In experiments on unstrained LaAlO3 (perovskite, R-3c), the band gap is 5.6 eV. Within PBE, cubic lanthanum aluminate [#221] (-1% biaxial strain in the (001) plane) is found to have a theoretical lowest direct bandgap of 3.522 eV.
monoclinic WSnO<sub>5</sub> [#6] (at 15 GPa) was studied in PBEsol, where its theoretical band gap equals 1.0 eV.
Within EAM (force field), antifluorite magnesium plumbide (+3% uniaxial strain along [001], other dimensions held) is found to have a lowest optical-branch frequency at the BZ center (negative for an imaginary mode) of 141.8 1/cm.
rhombohedral CuSbC<sub>2</sub>O<sub>6</sub> [#148] was studied in SevenNet-0 (machine-learned potential), where its C11 equals 116.2 GPa, its C12 equals 115.8 GPa, its C13 equals 62.35 GPa, its C33 equals 90.58 GPa and its C44 equals -7.83 GPa.